DFT results

crystal  case  theory  remark  initial-state chemical shift of the O 1s binding energy from its mean in the defect-free film [eV]  initial-state contribution to the O 1s binding energy shift, referenced to the same atom with no defect present [eV]
amorphous InGaZnO4 of low density (4.75 g/cm³)  O atom (bonded to 3 In; 3.19 Å from the defect) at interstitial H (charge -1; as a hydroxyl; nearest metals In at 2.7 Å, In at 2.8 Å, In at 2.8 Å, Ga at 2.8 Å and Ga at 2.9 Å)  DFT-r2SCAN  not checked against measurements; a learned potential made the glass; it may ionize in a larger cell; metals trap two of the electrons, and in HSE06 such forms are almost never as stable as charge +1; includes a lasting rearrangement of the glass; without the cell's charged background, about 0.2 eV higher per unit of positive charge; with the core hole its sign may differ  -0.04  0.09